Calculated properties

Crystal & System & Method & Remark & Result \\
\hline
amorphous Al2O3 with 7.2 OH per 100 Å² of surface & reaction O-H* + MoCp2H2 → O-MoH2(C5H5)* + CpH (MoCp2H2 = bis(cyclopentadienyl)dihydridomolybdenum) at a full inhibitor layer of acetic acid (bound by AcOH + OH* → C2H3O2* + H2O; 5.4 per nm²), less one molecule per cell,, 1.11 nm² supercell & optB88-vdW//r2SCAN+rVV10 & not checked against measurements; one patch of a glass that a learned potential made; the reference layer relaxed to a lower form; the slab has a lower form & reaction energy with the products still adsorbed, referenced to the separated reactants 1.87 eV \\
elementary step *Al(CH3) + *H → *Al + *CH4 on the Al-terminated (100) surface of RuAl & - & rev-vdW-DF2 & this method puts whole depositions too far uphill & Δ_rE for separately adsorbed species -0.24 eV \\
clean Mo(110) surface & reaction MoO2Cl2 → MoO2Cl* + Cl* at a full inhibitor layer of N,N-dimethylaniline (bound by PhNMe2 → C8H10N* + ½ H2; 2.0 per nm²), less one molecule per cell,, 1.54 nm² supercell & rev-vdW-DF2//r2SCAN+rVV10 & not checked against measurements & reaction energy with the products still adsorbed, referenced to the separated reactants -4.57 eV \\
reaction Ru(EtCp)2* → Ru(EtCp)* + (EtCp)* on Ru(0001) & - & RPBE//rev-vdW-DF2 & this method puts whole depositions too far uphill & Δ_rE for separately adsorbed species -1.53 eV \\
HCHO* dissociation to CH2* + O* over the hexagonal MoSi2(10-11) surface with Si termination & - & optB88-vdW//rev-vdW-DF2 & not checked against measurements & Δ_rE for separately adsorbed species -1.09 eV \\
Ta–ligand bond breaking in Ta(N(CH3)2)3* to form Ta(N(CH3)2)2* and N(CH3)2* on the Al-terminated Al3Ta(110) slab & - & r2SCAN+rVV10//rev-vdW-DF2 & this method puts whole depositions too far uphill & Δ_rE for separately adsorbed species -0.06 eV \\
clean Rh(111) surface & etch step HCl(g) → Cl (on 3 Rh) + H (on 3 Rh) (HCl breaking its H-Cl bond), 0.99 nm² surface cell & RPBE//r2SCAN+rVV10 & not checked against measurements; its electronic state is in doubt; r2SCAN+rVV10's magnetism here may be an artefact & reaction energy from the separated reactants to the product -0.99 eV \\
the reaction Al(CH3CH(CH2)CH3)3* + TiI4* → Al(CH3CH(CH2)CH3)3I* + TiI3* on Al-terminated Al3Ti(110) & - & rev-vdW-DF2 & this method puts whole depositions too far uphill & Δ_rE for separately adsorbed species 0.02 eV \\
the reaction Ti(NH2)F4* → Ti(HF)(NH)F3* on N/Ti-terminated TiN(100) & - & RPBE//rev-vdW-DF2 & this method puts whole depositions too far uphill & Δ_rE for separately adsorbed species 1.63 eV \\
bare GaSb(110) surface & reaction Bi (adatom) + Sb (top layer) → Bi (top layer) + Sb (adatom) (an adatom's exchange into the top layer), 1.58 nm² surface cell & RPBE//r2SCAN+rVV10 & not checked against measurements & ΔE_rxn 0.21 eV \\
the reaction SiI3CH2CHCH2* → CH2CHCH2* + SiI3* on Ni/Si-terminated NiSi(111) & - & RPBE//rev-vdW-DF2 & not checked against measurements & Δ_rE for separately adsorbed species -1.12 eV \\
PO(a) → O(a) + P(a) dissociation step on the Al/Ni-terminated NiAl(110) facet & - & rev-vdW-DF2 & not checked against measurements & Δ_rE for separately adsorbed species -0.85 eV \\